{"compound": "AlInGaBSb4", "space_group": "Pm", "method": "rev-vdW-DF2", "density of states within about 0.4 eV of the Fermi level [states/eV per atom]": 0.074}
{"compound": "In7N3As3Sb", "space_group": "Imm2, orthorhombic", "system": "uniaxial strain ε = -2.4% along [001]", "method": "rev-vdW-DF2", "density of states within about 0.4 eV of the Fermi level [states/eV per atom]": 0.151}
{"compound": "WF5 (tungsten pentafluoride)", "space_group": "C2/c, monoclinic", "system": "biaxially strained by +2.4% in the (001) plane", "method": "DFT-r2SCAN", "density of states within about 0.4 eV of the Fermi level [states/eV per atom]": 0.543}
{"compound": "V2W", "space_group": "Fmmm", "method": "DFT-HSE06", "density of states within about 0.4 eV of the Fermi level [states/eV per atom]": 0.899}
{"compound": "SnSiC2", "space_group": "Cm", "method": "DFT (LDA)", "density of states within about 0.4 eV of the Fermi level [states/eV per atom]": 0.064, "energy of mixing from SiC and SnC in the Imm2 structure [meV/atom]": 72.75}
{"compound": "Cd2SnPbBi4", "space_group": "I-4, tetragonal", "method": "DFT-HSE06", "density of states within about 0.4 eV of the Fermi level [states/eV per atom]": 0.117, "energy of mixing from CdSnBi2 and CdPbBi2 in the I-42d structure [meV/atom]": -0.234}
{"compound": "SrBi5", "space_group": "C2/m", "method": "DFT-HSE06", "density of states within about 0.4 eV of the Fermi level [states/eV per atom]": 0.435}
{"compound": "Ru2Rh4In5Ga", "space_group": "I4mm", "system": "+3% uniaxial strain along [110], other dimensions held", "method": "DFT-r2SCAN", "density of states within about 0.4 eV of the Fermi level [states/eV per atom]": 0.400, "energy relative to the unstrained cell [meV/atom]": 10.72, "uniaxial stress, positive in tension [GPa]": 6.922}
{"compound": "NbNiB4", "space_group": "Cmmm, orthorhombic", "system": "in the ZrNiB4 lattice", "method": "DFT-r2SCAN", "density of states within about 0.4 eV of the Fermi level [states/eV per atom]": 0.389}
{"compound": "Ca4YScS6", "space_group": "C2/m, monoclinic", "method": "DFT-r2SCAN", "density of states within about 0.4 eV of the Fermi level [states/eV per atom]": 0.336}
{"compound": "BaSrLaCa3", "space_group": "I4/mmm", "method": "AM05", "density of states within about 0.4 eV of the Fermi level [states/eV per atom]": 1.597}
{"compound": "CsBiN", "space_group": "C2/m, monoclinic", "method": "DFT-HSE06", "remark": "doubtful: it relaxed to a cell whose proportions differ from the given one's by over 8%", "density of states within about 0.4 eV of the Fermi level [states/eV per atom]": 0.566}
{"compound": "A15 Mo3Ga", "space_group": "Pm-3n", "method": "TM", "density of states within about 0.4 eV of the Fermi level [states/eV per atom]": 0.435}
{"compound": "ordered Hf1.5Zr0.5Rh", "space_group": "P4mm, tetragonal", "method": "DFT-r2SCAN", "density of states within about 0.4 eV of the Fermi level [states/eV per atom]": 0.728}
{"compound": "Mg2LaPd2", "space_group": "Fmmm", "method": "DFT (LDA)", "density of states within about 0.4 eV of the Fermi level [states/eV per atom]": 0.511}
{"compound": "AuPSe2", "space_group": "P1, triclinic", "method": "vdW-DF3-opt1", "density of states within about 0.4 eV of the Fermi level [states/eV per atom]": 0.247}